First-principles data

Within DFT (r2SCAN), lithium replacing zinc (site 1 of 5) in Mg₃Zn₅Se₄Te₄ (#6) (1 in every 10 substituted) is found to have an a-axis lattice constant of 10.20 Å, a lattice parameter b of 4.152 Å, a cell length c of 10.26 Å, an avg. dopant–NN distance (4 neighbors) of 2.668 Å and a ΔV_atom/V_atom of -0.073 %.